## V_C near the SiO2/4H-SiC(1-100) interface, at a depth of 1.2 Å in the 4H-SiC from interface 2, site bound to 4 Si
HISS results
remark: one site in one model; a metastable level in HSE06; the carrier is trapped on other atoms nearby; involves a charge that breaks a bond of the interface's own; the same calculation in HSE06 missed its lab check
transition level above valence band of 4H-SiC (-1/-2): 2.97 eV